Computed values

| Compound | Case | Functional | Mass-weighted displacement ΔQ between the charge states (0/-1) [amu^½ Å] | Largest displacement of an atom between the charge states (0/-1) [Å] |
|---|---|---|---|---|
| β-Si3N4 | Si vacancy defect (Vac_Si), total spin moment of 2 μB in the 0 charge state and 1 μB in the -1 charge state | r2SCAN meta-GGA | 0.94 | 0.09 |